DFT results

When HgZnSe₂ (space group Cm, #8) (at 4 GPa) is calculated with Stillinger-Weber (force field), the V/N is 24 Å³/atom. When Co₂As₂O₇ (space group C2/m, #12) (at 15 GPa) is calculated with HSE06, the a-axis lattice constant is 6.330 Å, the lattice parameter b is 8.081 Å, the unit cell dimension c is 4.692 Å, the mass per unit volume is 5.344 g/cm³ and the average distance from each atom to its closest neighbor is 1.724 Å. When PbZrF6 (space group Fm-3m) is calculated with r²SCAN, the me* is 1.29 mₑ. When Hf₂Ir (space group I4/mmm, #139) is calculated with AM05, the ΔEf is -0.6 eV per atom. We ran HSE06 on Sc₂Au₃Zn (space group P-3m1, #164) and found that its V/N is 18 Å³/atom. We ran GGA-PBEsol on titanite-type CaGe2O5 (space group C2/c) (-3% uniaxial strain along [010]) (remark: without LO-TO splitting) and found that its ω_max(Γ) is 854 cm^-1. We ran GGA-PBEsol on Ti₆Ru₂CoNiCu₂ (space group I4mm, #107) (remark: doubtful: the cell and its end members may not have kept one structure) and found that its mixing enthalpy with respect to P4mm Ti₃RuCoCu and P4mm Ti₃RuNiCu is -0.678 meV/atom. When CuPbSeTe (space group Amm2, #38) is calculated with HISS, the calculated VBM–CBM gap is 0.0 eV. We ran HSE06 on CuAl4GaO8 (space group R3m) and found that its ΔEf is -2.6 eV per atom. When MgCd₂ZnTe₄ (space group Pmm2, #25) is calculated with PET-MAD-S 1.6+D3(BJ) (machine-learned potential), the softest optical mode frequency at q = 0 (negative if unstable) is 35.93 cm^-1, the average lattice thermal conductivity at room temperature is 5.508 W m-1 K-1 and the isotopically pure lattice thermal conductivity κ_pure at room temperature, averaged over x, y and z is 5.635 W m-1 K-1. We ran r²SCAN on MgMn₃SeTe₃ (space group C2, #5) and found that its ΔEf is -0.8 eV per atom. We ran r²SCAN on Rb₂KTlI₄ (space group P2/m, #10) (-1.2% strain applied along the [100] axis) (remark: without LO-TO splitting) and found that its ω_max(Γ) is 107 cm^-1. We ran TPSSh on ScIn2AlN4 (space group P2/m) and found that its calculated Eg (direct) is 2.131 eV. When Na₂InGaH₄ (space group Amm2, #38) (uniaxial strain ∥ [001]: +2.4%, transverse dimensions constant) is calculated with GGA-PBEsol, the calculated Eg (direct) is 0.964 eV. We ran GGA-PBEsol on TiCoCuAl (space group Pmmm, #47) and found that its Poisson's ratio (Hill) is 0.322, its polycrystalline longitudinal sound velocity is 6.329 km s⁻¹, its S-wave velocity of the polycrystalline material is 3.243 km s⁻¹ and its θD from elastic constants is 464.0 K. We ran MS-PBEl on Si₂SnGe (space group Cc, #9) (uniaxial strain ∥ [001]: +2%, transverse dimensions constant) and found that its total energy per atom referenced to zero strain is 4.216 meV/atom and its uniaxial stress (tension positive) is 2.917 GPa. When Mn2VO4 (space group C2/m) (on the lattice of Zn2VO4) is calculated with rMS-RPBEl, the DOS within ~0.2 eV of EF is 0.173 states/eV per atom, the spin polarization near the Fermi level is 100 % and the largest local spin magnetic moment μ_spin is 4.257 Bohr magnetons. We ran HSE06 on In₃P₂ (space group R-3m, #166) (using the In₃As₂ cell parameters) and found that its calculated VBM–CBM gap is 0.0 eV. When Cs₂CaClI₃ (space group Immm, #71) is calculated with r²SCAN, the average high-frequency dielectric constant is 2.881 and the mean long-wavelength refractive index is 1.697. We ran HSE06 on AgIn₂PSe₂ (space group I-4m2, #119) ((001) in-plane biaxial strain of -0.5%) and found that its a-axis lattice constant is 4.183 Å, its unit cell dimension c is 18.71 Å, its mass per unit volume is 5.340 g/cm³, its average distance from each atom to its closest neighbor is 2.591 Å, its shortest P–neighbor distance in the first coordination shell is 2.553 Å and its distance from phosphorus to the furthest atom in its first coordination sphere is 2.553 Å. We ran r2SCAN+rVV10 on HfPt₂S₂Se₄ (space group P3m1, #156) and found that its calculated Eg (direct) is 1.073 eV. When B2 MnZn (space group Pm-3m) (on the lattice of MnAl) is calculated with HSE06, the calculated VBM–CBM gap is 0.0 eV. We ran MN15 on CdPt₃O₆ (space group Cmmm, #65) and found that its calculated Eg (direct) is 3.166 eV. When La₂PtPdP₂ (space group P-6m2, #187) ((0001) in-plane biaxial strain of +1%) is calculated with r²SCAN, the relative change in the (0001) interplanar spacing is -0.874 %. We ran HSE06 on MgCd₂STe₂ (space group C2, #5) (remark: doubtful) and found that its V/N is 28 Å³/atom. When CdSn₃Se₄ (space group P4/mmm, #123) is calculated with GGA-PBEsol, the stiffness matrix element C33 is 139.5 GPa, the stiffness matrix element C44 is 15.13 GPa, the Poisson's ratio (Hill) is 0.294, the polycrystalline longitudinal sound velocity is 3.833 km s⁻¹, the S-wave velocity of the polycrystalline material is 2.071 km s⁻¹ and the θD from elastic constants is 234.2 K. When Rb2MgI3Cl (space group Immm) is calculated with r²SCAN, the ΔEf is -1.8 eV per atom. When Cu₅Ga (space group Cmmm, #65) is calculated with LDA, the DOS within ~0.2 eV of EF is 0.307 states/eV per atom. When Lu3Pd6Ag2Au (space group C2/m) is calculated with MS-B86bl (remark: doubtful: it includes the strain energy of another functional's geometry), the mixing enthalpy with respect to P4/mmm LuPd₂Ag and P4/mmm LuPd₂Au is -1.632 meV/atom. When AgTlTe (space group Cmcm, #63) is calculated with MACE-MPA-0 (machine-learned potential) (remark: doubtful: it relaxed to a cell whose proportions differ from the given one's by over 8%), the softest optical mode frequency at q = 0 (negative if unstable) is 14.74 cm^-1. When YAuAl₂ (space group Cmcm, #63) is calculated with SevenNet-l3i5 (machine-learned potential), the Voigt–Reuss–Hill shear modulus is 30.72 GPa, the Young's modulus E in the Hill approximation is 83.21 GPa, the Poisson's ratio (Hill) is 0.354, the polycrystalline longitudinal sound velocity is 4.357 km s⁻¹, the S-wave velocity of the polycrystalline material is 2.071 km s⁻¹ and the θD from elastic constants is 256.8 K. We ran PET-OMat-S (machine-learned potential) on KAsF₆ (space group R-3, #148) (-1.5% strain applied along the [0001] axis) and found that its total energy per atom referenced to zero strain is 0.326 meV/atom and its uniaxial stress (tension positive) is -0.470 GPa.